When an ordered monolayer of the phosphonic acid C4H11O3P (R-PO(OH)2 → RPO3H* + ½ H2, R = butyl) on bare ZrN(100) (3.82 molecules per nm², 2 per cell) is calculated with optB88-vdW on rev-vdW-DF2 geometries (remark: not checked against measurements), the SAM formation energy per molecule vs the unfunctionalized surface and gas-phase precursor (negative if exothermic) is -4.47 eV. We ran HISS + transition-state theory with a kT/h prefactor on near-interfacial V_O in an amorphous La2O3/SiO2 bilayer, both layers amorphous (5.9 Å into the amorphous SiO2 from interface 1, total charge 0, reaction: Si-Si + H2O → Si-OH + H-Si) (remark: one path at one site in one model; not checked against measurements) and found that its log10(k_forward [s⁻¹]), ZPE included, at 125 °C is -1.9, its log10(k_forward [s⁻¹]), ZPE included, at 400 °C is 4.4, its common logarithm of the zero-point-corrected back-reaction rate in s⁻¹ at 125 °C is -17.7 and its common logarithm of the zero-point-corrected back-reaction rate in s⁻¹ at 400 °C is -5.0. We ran r²SCAN+rVV10 on the reaction B-O-H* + GaMe3 → B-O-GaMe2* + CH4 (next cycle's ligand exchange; following O-H* + BCl3 → O-BCl2* + HCl and then O-BCl2* + H2O → O-BCl(OH)* + HCl and then O-BCl(OH)* + H2O → O-B(OH)2* + HCl; the grafted B is bonded to one O of the surface) on α-cristobalite SiO2(101) slab with 4.9 single Si–OH groups per square nanometer of surface (calculated in a cell of 1.63 square nanometers) and found that its energy of the slab's highest occupied state with respect to vacuum after reaction and desorption of any gaseous byproduct is -6.80 eV, its lowest unoccupied orbital energy of the slab on the vacuum scale after the step, once any gaseous product has left is -1.22 eV and its Δμ_⊥ per cell after the step vs. the surface before it (positive outward, any gas product removed) is 0.26 e Å. We ran r²SCAN+rVV10 on polar orthorhombic (Pca21) Hf0.5Zr0.5O2 with N on 3.12% of the anion sites and compensating vacancies on 1.56% of the O sites ((111) film at +2% biaxial strain, one quasi-random Hf16Zr16O61N2 cell) and found that its average QTAIM atomic charge of Hf is 2.72 e, its average QTAIM atomic charge of Zr is 2.67 e, its average QTAIM atomic charge of O is -1.36 e and its average QTAIM atomic charge of N is -1.71 e.